According to BEEF-vdW, ordered HfSe0.5S0.5 (No. 74) has a formation energy per atom of -1.1 eV atom⁻¹. At the PET-MAD-S 1.6 (machine-learned potential) level, ordered MgS0.4Se0.6 (No. 44) shows a formation energy per atom of -1.5 eV atom⁻¹. According to MACE-MPA-0 (machine-learned potential), CaLa2SiO6 (No. 148) has a formation energy per atom of -3.3 eV atom⁻¹. According to PBEsol+D3, CsK2Cu3As2 (No. 166) has a formation energy per atom of -0.3 eV atom⁻¹. At the DFT-HSE06 level, BaZrPb2O6 (P4mm) shows a formation energy per atom of -2.1 eV atom⁻¹. According to BEEF-vdW, Sr2AlFeO6 (Fm-3m) (remark: not the ground state) has a formation energy per atom of -2.4 eV atom⁻¹. According to vdW-DF-cx, Cu2Al2SeS3 (No. 5) (remark: doubtful: it includes the strain energy of another functional's geometry) has a formation energy per atom of -0.8 eV atom⁻¹. At the DFT-PBEsol level, LaYH4 (P4/mmm) (1 + 1 superlattice) shows a formation energy per atom of -0.7 eV atom⁻¹. At the DFT (LDA) level, W4TiC5 (No. 38) shows a formation energy per atom of -0.2 eV atom⁻¹. At the WC level, CaNi2Ge2 (I4/mmm) (remark: doubtful: it includes the strain energy of another functional's geometry) shows a formation energy per atom of -0.6 eV atom⁻¹. At the RPA@r2SCAN level, Ga2CO (I-42d) shows a formation energy per atom of -0.8 eV atom⁻¹. At the DFT-HSE06 level, CaAg3B (No. 187) (remark: doubtful: it includes the strain energy of another functional's geometry) shows a formation energy per atom of 0.4 eV atom⁻¹. At the MACE-MPA-0+D3(BJ) (machine-learned potential) level, Ba2CuAgO3 (No. 8) shows a formation energy per atom of -1.7 eV atom⁻¹. According to LAK, GeZr2S3Se3 (No. 156) (remark: doubtful: it includes the strain energy of another functional's geometry) has a formation energy per atom of -1.1 eV atom⁻¹. At the SG4 level, ZrNb3Pd4Ga4 (No. 8) (remark: doubtful: it includes the strain energy of another functional's geometry) shows a formation energy per atom of -0.5 eV atom⁻¹. According to DFT (LDA), Al8PAs5Sb2 (R3m) (remark: doubtful: it includes the strain energy of another functional's geometry) has a formation energy per atom of -0.4 eV atom⁻¹. At the HSE06+D3(BJ) level, TiZr3SSe7 (No. 156) shows a formation energy per atom of -1.5 eV atom⁻¹. At the RPA@r2SCAN level, BaAg2Si2 (I4/mmm) (remark: doubtful: it includes the strain energy of another functional's geometry) shows a formation energy per atom of -0.2 eV atom⁻¹. At the RPA@r2SCAN level, SrRuCdH6 (No. 160) shows a formation energy per atom of -0.3 eV atom⁻¹. According to r2SCAN+rVV10, HfGeO4 (P-421m) has a formation energy per atom of -2.8 eV atom⁻¹. According to DFT-r2SCAN, Rb2TaCl6 (No. 225) has a formation energy per atom of -1.9 eV atom⁻¹. When Rb2TaCl6 (phase not stated) is measured, the formation enthalpy is -1669 kJ/mol, or -1.922 eV/atom (single crystal, 298 K). At the DFT-r2SCAN level, W4ZnGeC2 (No. 187) shows a formation energy per atom of 0.2 eV atom⁻¹. At the DFT-r2SCAN level, Si2SSe3 (C2) shows a formation energy per atom of -0.6 eV atom⁻¹. At the TM level, TaRuFe4 (No. 216) shows a formation energy per atom of -0.1 eV atom⁻¹. According to DFT-HSE06, Ga2GeTe (I-42d) has a formation energy per atom of -0.3 eV atom⁻¹. According to DFT-PBEsol, La2Rh2Sb (Immm) has a formation energy per atom of -0.9 eV atom⁻¹. According to r2SCAN+SOC, W4Rh (I4/m) has a formation energy per atom of 0.2 eV atom⁻¹. According to PET-OMAD-S+D3(BJ) (machine-learned potential), SrYAgTe3 (No. 63) has a formation energy per atom of -1.2 eV atom⁻¹. According to MS1, YMoB4 (No. 191) has a formation energy per atom of -0.5 eV atom⁻¹. At the PET-OMAD-S (machine-learned potential) level, HfIrRhSn (No. 119) shows a formation energy per atom of -0.7 eV atom⁻¹. According to SOGGA, Rh2Cd3AuZn6 (No. 107) has a formation energy per atom of -0.2 eV atom⁻¹. According to PET-OMat-S (machine-learned potential), V6SnGe (Pm-3) has a formation energy per atom of -0.2 eV atom⁻¹.